Computed values

Crystal	Symmetry	System	Functional	Remark	Result	experimental value
Pd3Zn	Cmmm, No. 65	-	PBEsol	-	density 11.25 g/cm³; mean distance to the nearest neighbour 2.688 Å; lattice constant a 5.546 Å; lattice constant b 7.316 Å; lattice constant c 2.799 Å; mean distance from the Zn site to its 12 nearest neighbours 2.721 Å	-
cubic TiO	-	-	PBEsol+DMFT	-	largest lasting moment of a d shell in the paramagnet 0.282 μB; largest instantaneous moment of a d shell 1.550 μB; mass enhancement of the quasiparticles 1.486	-
ordered Cs0.5K1.5S	P-4m2, No. 115	-	PBEsol	-	density 2.450 g/cm³; mean distance to the nearest neighbour 3.238 Å; lattice constant a 5.321 Å; lattice constant c 7.524 Å; mean distance from the K site to its 4 nearest neighbours 3.238 Å	-
TiMoN2	P63/mmc, No. 194	applied [1-100]–[0001] shear of +1.5%	LAK	-	density of states within about 0.2 eV of the Fermi level 0.422 states/eV per atom	-
ordered Zn0.2Cd0.8S0.8Se0.2	P1, No. 1	under uniaxial strain of -0.5% in the [010] direction	r2SCAN	-	volume 25 Å³ per atom	-
TeSeO4	C2, No. 5	-	rev-vdW-DF2	-	density 4.814 g/cm³; mean distance to the nearest neighbour 1.817 Å; lattice constant a 13.67 Å; lattice constant b 7.894 Å; lattice constant c 9.717 Å; β of the conventional cell 134.6 °	TeSeO4 (Cc): density = 4.927 g/cm³ (X-ray diffraction)
ordered Ga0.5Al0.5N	P3m1, No. 156	P3m1 configuration, 12% heteroatomic pairs	LAK	doubtful: it includes the strain energy of another functional's geometry	energy relative to the P3m1 order with 25% unlike pairs -0.598 meV/atom	-
β-Al2TiO5	-	ε_biax = -2.4% in the (001) plane	rigid-ion Morse (force field)	doubtful: it relaxed to a cell whose proportions differ from the given one's by over 8%	volume 10 Å³ per atom	-
CuCo	Pmma	-	r2SCAN	-	formation energy 0.1 eV per atom	-
Sc5Sb4Se	I4/m, No. 87	-	SOGGA	-	density of states within about 0.2 eV of the Fermi level 0.282 states/eV per atom	-
DyPdCu3Au	R3m, No. 160	-	PBEsol	-	magnetic moment 0.8 μB per atom	-
YNi2B2	Fddd, No. 70	-	HSE06	-	formation energy -0.4 eV per atom	-
Ru3Ir2Co2	R-3m	-	r2SCAN	-	lattice constant a 2.663 Å; lattice constant c 44.93 Å; density 14.54 g/cm³; mean distance to the nearest neighbour 2.604 Å	-
Ca3In2As4	C2/m, No. 12	-	HISS+SOC	-	calculated band gap 1.1 eV	-
La4SnAsTe2	P2/m	-	r2SCAN+SOC	-	volume 34 Å³ per atom	-
Ru4Cu	I4/m, No. 87	-	LDA	-	density of states within about 0.2 eV of the Fermi level 1.282 states/eV per atom	-